Computed values

Calculations on interstitial H (charge 0; as H on metal; nearest metals In at 2.3 Å, In at 2.5 Å, In at 2.6 Å, Ga at 2.7 Å and In at 2.8 Å) in low-density amorphous InGaZnO4 (4.75 g/cm³) with LAK on r²SCAN geometries (remark: not checked against measurements; a learned potential made the glass; the structure isn't a minimum in HSE06; this form is never the stable one in HSE06) yield a square root of the second central moment of the full EPR spectrum due to In, Ga and H hyperfine interactions of 34.2 mT, an RMS field spread σB of the whole In, Ga and H EPR hyperfine pattern about its center of gravity (largest single-nucleus contribution excluded) of 26.9 mT and a spin participation ratio (as a fraction of a cell of about 170 atoms) of 0.027.